adsorbed magnesium cluster of 3 atoms on clean GaN(10-10), energetically preferred 3D or upright adsorption geometry / r2SCAN+rVV10 / shortest Mg-Mg distance within the cluster 2.83 Å / shortest distance to a surface N atom 1.97 Å / net Bader charge on the cluster 2.46 e / net Hirshfeld spin moment on the cluster 0.0 μB / adhesion energy against the free cluster frozen in this shape (positive if bound) 4.98 eV
Mg_6/(2×2)-O/Ru(0001) (θ_O = 0.25 ML, O at hcp sites), energetically preferred 3D or upright adsorption geometry / r2SCAN+rVV10 (remark: the slab's magnetism may be an artefact) / shortest Mg-Mg distance within the cluster 2.94 Å / shortest distance to a surface O atom 1.96 Å / net Bader charge on the cluster 5.75 e / net Hirshfeld spin moment on the cluster 1.2 μB / adhesion energy against the free cluster frozen in this shape (positive if bound) 10.71 eV
4-atom Mg nanocluster on a single-layer 1T-PtSe$_{2}$ nanosheet, most stable horizontal arrangement / r2SCAN+rVV10 (remark: the flat form isn't level) / shortest Mg-Mg distance within the cluster 2.95 Å / shortest distance to a surface Se atom 2.58 Å / net Bader charge on the cluster 3.73 e / net Hirshfeld spin moment on the cluster 0.6 μB / adhesion energy against the free cluster frozen in this shape (positive if bound) 3.97 eV